Task: estimate the HSE06 on r2SCAN geometries result for an O atom (bonded to 2 In, 1 Ga and 1 Zn; to 1 In, 1 Ga and 1 Zn without the defect; 2.62 Å from the defect) at interstitial H (charge -1; as a hydroxyl; nearest metals In at 2.5 Å, Ga at 2.5 Å, Ga at 2.6 Å, Zn at 2.6 Å and In at 3.1 Å) in low-density a-InGaZnO$_4$ model with ρ = 5.53 g·cm⁻³ (remark: such values missed their lab check; a learned potential made the glass; metals trap two of the electrons, and in HSE06 such forms are almost never as stable as charge +1; includes a lasting rearrangement of the glass; the sign means little, as η is near 1).
Answer: C_Q (e²qQ/h) of ¹⁷O 2.73 MHz